crystal, symmetry, case, method, remark, result
cubic scandium sesquioxide, -, "Al–F complex (Al(Sc)–F(O)), ground-state structure at each charge state q", DD-r²SCAN, not checked against measurements, "relaxation volume in charge state -1 with the Fermi level at the valence band maximum -3.0 Å³; relaxation volume for q = -1, EF at the CBM -4.3 Å³; (dE_f/dε_∥)_min over orientations, (001) biaxial strain, tension positive, q = -1, EF = E_VBM 20 meV/%; biaxial strain coefficient of the defect formation energy ((001) plane, tensile positive), highest value over all orientations, charge state -1, Fermi energy at the valence-band edge 56 meV/%; lowest slope of formation energy vs. tensile strain among defect orientations, uniaxial stress along [110], charge -1, Fermi level at the valence band maximum -11 meV/%; max ∂E_form/∂ε for [110] uniaxial stress, tension positive, maximum taken over orientations, charge state q = -1, εF = VBM 49 meV/%"
vanadium(IV) carbide, Fm-3m, under [111] uniaxial tensile stress, r2SCAN, "run without spin, though a magnetic state lies lower at the highest stress; past the first instability in r2SCAN", volumetric strain at a tensile strain of 10% 5.8 %; volumetric strain at a tensile strain of 12.5% 7.3 %; volumetric strain at a tensile strain of 15% 8.8 %; volumetric strain at a tensile strain of 17.5% 10.2 %; volumetric strain at a tensile strain of 20% 11.4 %; volumetric strain at a tensile strain of 22.5% 12.1 %
CH3CH2CH3 on Al-terminated Ni2Al3(10-11), -, -, rev-vdW-DF2, -, "ΔZPE_ads -0.01 eV; net Bader charge of the adsorbate -0.08 e; adsorbate-induced work function change, one adsorbate per 1.21 nm² -0.21 eV; highest adsorbate normal-mode frequency (harmonic approximation) 2996 cm^-1"
an extra Ga atom in densified amorphous SiO2, -, "charge 0, mean over cells' lowest sites", PBEsol on r²SCAN geometries, not checked against measurements; the glass is a bond-switching model, solution energy relative to bulk Ga 2.60 eV; solution energy relative to a free Ga atom -0.46 eV
Si–N scission of a water-solvated silicon nitride cluster (Si(OH)3-N(SiH3)2) by H3PO4 in combination with the H3O⁺ cation, -, "3 additional explicit water molecules, 1 M preassociated etchant, associative pathway", ωB97M-V/SMD//B3LYP-D4, this method missed its lab check; ωB97M-V's Si-N barriers are far below those from measured etch rates, "Gibbs energy of activation at 25 °C taken as the largest increase from the reactants or any preceding minimum 58.0 kJ/mol; log₁₀(k_TST/s⁻¹) per bond (25 °C, [preassociated etchant] = 1 M) 2.6"
HNMe2 adsorbed on β-Si3N4(10-10) with 4.5 NH2 and 4.5 NH per nm², -, "coverage 0.76 per nm², intact", HSE06-D3//r²SCAN+rVV10, not checked against measurements, adsorption energy (negative if bound) -0.63 eV
"Ge(110), with one F on each top Ge atom", -, "etch step (*Ge)GeF3 + *Ge-F → *Ge + *Ge + GeF4(g) (GeF4 leaving, with a neighbour's F; once the site has reacted with 2 F2), 1.36 nm² cell", HSE06-D3(BJ)//r²SCAN+rVV10, r2SCAN+rVV10 missed its lab check on barriers, ΔE‡ 1.09 eV
the reaction HCOOH* → COOH* + H* on Ru(10-15) precovered with 1.8 PhEt per nm², -, "1.69 nm² cell, PhEt: ethylbenzene", optB88-vdW//rev-vdW-DF2, the same calculation in rev-vdW-DF2 missed its lab check on clean surfaces' barriers; any barrier to entering the layer is left out; the saddle is mainly another motion than the bond's breaking, "transition-state level on the energy profile, with the gas-phase reactant as zero -1.11 eV"
a single Bi adatom at an A step (with a square microfacet) of Ag(111), -, -, r²SCAN+rVV10, -, "step attachment energy at the ascending step edge, relative to the terrace (negative if bound to the step) -0.835 eV"
Ge at the Ir(111)/TiN(111) coincidence interface with Ti-terminated TiN, -, "areal solute density 1/1.02 nm⁻², commensurate 16:13 surface cells, θ = 13.9°, ε(TiN) = 0.8%, 0.8%", r2SCAN, "this method missed its lab check; an idealized interface, with no sites tried inside the TiN; the conductor would break within itself first", "Rice-Wang change in work of separation per solute atom, solute on the Ir fracture surface (negative if embrittling) -1.60 eV; change in ideal work of separation per area, solute remaining on the Ir surface -0.25 J m⁻²"
"aqueous cleavage of the Ga-O bond of Ga(OH)2(H2O)-OSn(OH)3 (a cluster model of an oxide of In, Ga, Zn or Sn, such as IGZO or ITO) by HF with H3O⁺", -, "1 M pre-complexed etchant, +3 explicit H2O, new metal-ligand bond forms first", PBE0-D3(BJ)/SMD//B3LYP-D4, "this method missed its lab check; includes the metal's uptake of water; the metal may hold too few waters; forms with a further bridge, which can be much lower, were left out", "ΔG(separated reactants → reactant complex) at 25 °C -83.0 kJ/mol; ΔG(separated reactants → TS1) for Ga-F formation with 2 H transfers at 25 °C -59.7 kJ/mol; intermediate free energy referenced to the free reactants (bond not yet broken, entering group other than water bonded to the metal, 25 °C) -106.8 kJ/mol; ΔG(separated reactants → TS2) for Ga–O bond cleavage with transfer of hydrogen at 25 °C -61.0 kJ/mol; ΔGPC relative to isolated reactants (T = 25 °C) -91.3 kJ/mol"
amorphous indium gallium oxide with an atomic In:Ga ratio of 3:1, -, "O atom (bonded to 4 In; 3.24 Å from the defect) at an O vacancy holding one H (charge +1; as H on metal; the missing O was bonded to 4 In; nearest metals In at 2.2 Å, In at 2.4 Å, In at 2.6 Å, In at 2.7 Å and Ga at 2.9 Å)", r2SCAN, such values missed their lab check; a learned potential made the glass, ¹⁷O NMR quadrupolar coupling parameter C_Q 1.25 MHz; η (EFG) 0.46
amorphous indium zinc oxide with an atomic In:Zn ratio of 1:3, -, "Zn atom (bonded to 4 O; 3.50 Å from the defect) at an O vacancy holding one H (charge +1; as H on metal; the missing O was bonded to 4 Zn; nearest metals Zn at 1.9 Å, Zn at 2.0 Å, Zn at 2.0 Å, Zn at 3.0 Å and Zn at 3.5 Å)", HSE06 on r²SCAN geometries, such values missed their lab check; a learned potential made the glass, QCC C_Q for Zn-67 -14.4 MHz
amorphous gallium zinc oxide with an atomic Ga:Zn ratio of 5:1, -, "O atom (bonded to 3 Ga at 1.86 to 1.99 Å), defect-free quenched configuration #6", HSE06 on r²SCAN geometries, such values missed their lab check; a learned potential made the glass, ¹⁷O NMR quadrupolar coupling parameter C_Q 6.35 MHz
amorphous In-Zn oxide (In:Zn = 2:1), -, "O atom (bonded to 4 In; 2.74 Å from the defect) at an O vacancy (charge +2; the missing O was bonded to 3 In; nearest metals In at 2.0 Å, In at 2.5 Å, In at 3.4 Å, In at 3.5 Å and In at 3.7 Å)", r2SCAN, such values missed their lab check; a learned potential made the glass, ¹⁷O NMR quadrupolar coupling parameter C_Q 1.64 MHz; η (EFG) 0.67
amorphous gallium zinc oxide with an atomic Ga:Zn ratio of 1:1, -, nearest metal to an H on metal at interstitial H (charge -1), r2SCAN, such values missed their lab check; a learned potential made the glass; some sites aren't minima in HSE06; some sites include a lasting rearrangement of the glass; most sites probably have a lower form, "site-averaged magnitude of the ⁶⁷Zn NMR quadrupolar coupling C_Q (25 such Zn sites) 22.9 MHz; smallest absolute ⁶⁷Zn NQCC (C_Q) of 25 sites with Zn in that position 12.5 MHz; greatest magnitude of C_Q = e²qQ/h for ⁶⁷Zn among 25 sites where the species is Zn 35.1 MHz; SD (1σ) of abs(C_Q) for ⁶⁷Zn over 25 Zn sites 5.9 MHz; size of the quadrupole coupling C_Q of ⁶⁷Zn, mean over the 17 sites where it's bonded to 3 O and 1 H 23.7 MHz; size of the quadrupole coupling C_Q of ⁶⁷Zn, mean over the 8 sites where it's bonded to 4 O and 1 H 21.2 MHz"
"step Co(CH3CH(CH3)NC(CH2)NCH(CH3)CH3)* → Co* + CH3CH(CH3)NC(CH2)NCH(CH3)CH3* on the (110) face of CoSi2, Co/Si-terminated", -, -, harmonic transition-state theory on optB88-vdW//rev-vdW-DF2, "the same calculation in rev-vdW-DF2 missed its lab check on barriers; the saddle has no imaginary mode on a rigid slab; the barrier may be too low, as DFT didn't follow the whole path", "log10 kf(200 °C) in s⁻¹ 5.7; log10 kf(300 °C) in s⁻¹ 7.1; log10 kf(400 °C) in s⁻¹ 8.0; log10 kb (s⁻¹ per site, unit coverages) at 300 °C 2.8"
a-In–Ga–Zn–O with cation ratio In:Ga:Zn = 3:2:1, -, "O atom (bonded to 1 In and 2 Ga; 2.62 Å from the defect) at an O vacancy with one H 2.9 Å away (charge -1; as H on metal; the missing O was bonded to 1 In, 1 Ga and 2 Zn; the metals nearest to the vacant site are Ga at 1.7 Å, In at 1.9 Å, Zn at 2.2 Å, Zn at 2.3 Å and In at 3.6 Å)", HSE06 on r²SCAN geometries, "such values missed their lab check; a learned potential made the glass; it may ionize in a larger cell; metals trap two of the electrons, and in HSE06 such forms are almost never as stable as charge +1; the sign means little, as η is near 1", ¹⁷O NMR quadrupolar coupling parameter C_Q 4.56 MHz
zero-bias junction of w-Zn0.67Mg0.33O(0001) with Ir-terminated IrAl(001) on both sides, -, "8 cation planes thick, ordered alloy with zigzag chains of the rarer cation, CsCl-type IrAl strained to fit the film, abrupt single-domain model, at the interface that the polarization points away from", r²SCAN+rVV10, not checked against measurements; the electrode is strained by up to 6.2%, areal density of contacts between oxygen in the film and iridium in the electrode 12.2 per nm²; smallest interatomic separation between film-side O and electrode-side Ir 2.08 Å; average O(film)–Ir(electrode) contact distance 2.16 Å; areal density of contacts between zinc in the film and iridium in the electrode 9.8 per nm²; smallest interatomic separation between film-side Zn and electrode-side Ir 2.74 Å; average Zn(film)–Ir(electrode) contact distance 2.98 Å
"V_O near the SiO2/Si0.75Ge0.25(110) interface, Si0.75Ge0.25 strained to Si", -, "2-coordinate site (bonded to Si) in a-SiO2, 2.6 Å away from interface 2, electron chemical potential at the Si0.75Ge0.25 VBM, O2 molecules as reservoir", HISS, one site in one model; the carrier is trapped on other atoms nearby; its rebonding leaves an atom further out short of a bond; not checked against measurements, E_form(q = +1) 6.50 eV
the reaction CH4* → CH3* + H* on Ni-terminated δ-Ni2Si(100) (axes b < a < c) precovered with 7.6 CH3 per nm², -, 1.05 nm² cell, rev-vdW-DF2, "this method missed its lab check on clean surfaces' barriers; the layer rearranges into a higher form than its reference, and a lower one may exist; the search may have missed a lower arrangement of the layer", "energy barrier for the surface reaction from the adsorbed initial state 1.88 eV; reverse reaction barrier with respect to separately adsorbed products 0.26 eV; transition-state level on the energy profile, with the gas-phase reactant as zero 1.75 eV; change in apparent activation energy relative to the clean surface, both measured from the gas phase 1.18 eV"
the gas-phase dissociative ionization e⁻ + Cr(C6H6)(CO)2 → Cr(C6H6)(CO)⁺ + CO + 2 e⁻, -, -, r²SCAN-D4//ωB97X-D3(BJ), not checked against measurements; a ground state's spin is unsure, thermochemical threshold at 0 K 7.48 eV
alpha-quartz germanium(IV) oxide, P3121, "F–Y complex (F(O)–Y(Ge)), charge +1, spin 1/2, about C1 symmetry, nucleus: Ge with 4 O at 1.73 to 1.80 Å, 1.8 Å from the atom with the most spin", DD-PBE0 on HSE06 geometries, -, germanium-73 quadrupole coupling constant (QCC) -20.5 MHz; atomic spin population (Voronoi partitioning) -0.008 electrons
single Rh-for-Ir substitution 2.3 Å under the mixed Al–Ir termination of IrAl(110), -, -, r²SCAN+rVV10 on rescaled rev-vdW-DF2 geometries, the same calculation in rev-vdW-DF2 missed its lab check on pure metals, "ΔE_sub (Rh from Rh(s), Ir to Ir(s)) -0.26 eV; solute segregation energy (zero at the corresponding site 4.4 Å deep, negative where this site is more stable) -0.07 eV"
Mo solute at the fcc Cu Σ3 (112)[1-10] STGB, -, "replacing Cu, 3.19 solute atoms per nm²", PBEsol + Landauer transport, the same calculation in r2SCAN missed its lab check on pure metals' clean boundaries; what a magnetic solute adds depends strongly on the functional; the functionals differ on the solute's moment; may not be converged; its magnetic state is unsure, solute-induced increase in specific grain boundary resistance 0.998 fΩ m²; Sharvin-corrected specific resistance 1.10 fΩ m²; mean reflection coefficient for electrons 55.4 %; Landauer conductance per unit cross-sectional area 0.5030 ×10¹⁵ S/m²
P at the Σ5 (310)[001] symmetric tilt grain boundary in bcc W, -, "interstitial, 1.26 solute atoms per nm²", r2SCAN, -, "minimum P-W distance 2.37 Å; Bader charge on the phosphorus solute -1.39 e; GB expansion along the plane normal, referenced to the clean GB 0.10 Å"
bare Pd(111), -, "N atom (in NH2; bonded to 2 H, and to 2 Pd of the surface; one of 2 alike) of the adsorbed product of the step N2H4 → NH2* + NH2* (N2H4 dissociates at its N-N bond), coverage 0.95 per nm²", PBEsol ΔSCF on r²SCAN+rVV10 geometries, the product may have lower forms, "EB(N 1s) (EF = 0, calibrated to one experimental line) 397.93 eV"
monoclinic hafnium(IV) oxide, -, "hafnium–oxygen divacancy (V(Hf)–V(O)), O site with Hf coordination number 3 and average bond distance 2.08 Å, supercell moment 0 μB for charge -2, 1 μB for charge -3, metastable atomic arrangement for charge -3", r2SCAN, the host also self-traps holes; such values missed their lab check, emission bandwidth at 0 K for hole capture by a center of charge -3 0.53 eV
bare AlN(10-10), -, "N atom (in C2H6N; bonded to 2 C, and to Al of the surface) of the adsorbed product of the step Ti(NMe2)4 → Ti(NMe2)3* + NMe2*, coverage 1.08 per nm²", r²SCAN ΔSCF on r²SCAN+rVV10 geometries, "its lab check passed, but had no case like this; the product may have lower forms", "N 1s core ionization energy (relative to the vacuum level of the surface with no adsorbate, calibrated using one experimental peak) 402.55 eV; EB(N 1s) − EB(substrate N 1s) 1.44 eV; initial-state contribution to the N 1s core-level shift relative to the substrate peak 0.93 eV; N 1s core-level shift from the substrate line (final-state part only) 0.51 eV"
amorphous gallium zinc oxide with an atomic Ga:Zn ratio of 1:2, -, "O atom (bonded to 5 Zn; to 4 Zn without the defect; 3.59 Å from the defect) at an O vacancy holding two H (charge +2; as one H on metal and a hydroxyl; the missing O was bonded to 1 Ga and 3 Zn; nearest metals Ga at 1.7 Å, Zn at 2.1 Å, Zn at 2.3 Å, Zn at 2.9 Å and Ga at 3.4 Å)", r2SCAN, such values missed their lab check; a learned potential made the glass, ¹⁷O NMR quadrupolar coupling parameter C_Q 2.11 MHz; η (EFG) 0.57
"Ba-doped m-HfO2 (P21/c), 6.25 cat% Ba, with 3.12% compensating O vacancies", -, "polar-phase (111) in-plane lattice, ε∥ = 0%, this phase in its lowest-energy epitaxial orientation, single quasirandom Hf30Ba2O62 supercell", r²SCAN+rVV10, the monoclinic phase is strongly distorted, V/N_cation 35.29 Å³; mean in-plane stress (tensile positive) 1.1 GPa
a-In–Ga–Zn–O with cation ratio In:Ga:Zn = 2:3:1, -, "Zn atom (bonded to 5 O; 2.48 Å from the defect) at interstitial H (charge -1; as a hydroxyl; nearest metals Ga at 2.3 Å, Zn at 2.5 Å, In at 2.6 Å, Ga at 3.1 Å and In at 3.1 Å)", HSE06 on r²SCAN geometries, "such values missed their lab check; a learned potential made the glass; metals trap two of the electrons, and in HSE06 such forms are almost never as stable as charge +1; includes a lasting rearrangement of the glass", QCC C_Q for Zn-67 30.7 MHz